Simulation summary

When a Pd-for-Si substitution (site 6 of 8) in 24R-SiC (space group R3m) (Pd doping level: 3.12%) is calculated with HSE06 (remark: doubtful), the computed widest gap near the Fermi level is 0.599 eV. In the lab, undoped SiC (24R, R3m) shows a band gap of 2.73 eV (indirect, exciton energy gap (exciton binding energy not added), low temperature, optical absorption and luminescence). When a neutral C vacancy (site 2 of 2) in Ti6TaAlC4 (space group P-6m2) (48-atom cell, from the pure elements) is calculated with HSE06 (remark: doubtful: it includes the strain energy of another functional's geometry), the defect formation energy is 2.25 eV.